First-principles data

When the CoNi(11-20) surface in P-6m2, #187 (4.9 Å film) is calculated with PBEsol, the surface energy is 2.91 J/m^2.